DFT results

r2SCAN+rVV10 run on C10H8N2S2 (P21/c) finished: shortest C–H bond length = 1.08 angstrom, shortest C–N bond length = 1.30 angstrom, closest C–C contact distance = 1.39 angstrom, shortest C–S bond length = 1.73 angstrom
r2SCAN+rVV10 run on C4H12F6N10Si (P-1) finished: shortest N–H bond length = 1.01 angstrom, shortest C–N bond length = 1.31 angstrom, shortest Si–F bond length = 1.68 angstrom, shortest H–F bond length = 1.70 angstrom
r²SCAN run on Sc5TiPt6 (Immm) finished: shortest Ti–Pt bond length = 2.66 angstrom, shortest Sc–Pt bond length = 2.75 angstrom
r²SCAN run on BaIrSn3 (I4mm) finished: shortest Ir–Sn bond length = 2.58 angstrom, shortest Ba–Sn bond length = 3.56 angstrom
r²SCAN run on Zr2Pd2Al (P4/mbm) finished: shortest Zr–Pd bond length = 2.67 angstrom, shortest Pd–Al bond length = 2.88 angstrom
r²SCAN run on TiPtZnAl (F-43m) finished: shortest Pt–Al bond length = 2.69 angstrom, shortest Ti–Zn bond length = 2.69 angstrom
r²SCAN run on CaPt2Al5 (Immm) finished: shortest Pt–Al bond length = 2.40 angstrom, shortest Ca–Pt bond length = 3.22 angstrom
r2SCAN+U+rVV10 run on Cs2MnAuBr6 (I4/mmm) finished: shortest Mn–Br bond length = 2.51 angstrom, shortest Au–Br bond length = 2.59 angstrom, shortest Cs–Br bond length = 3.77 angstrom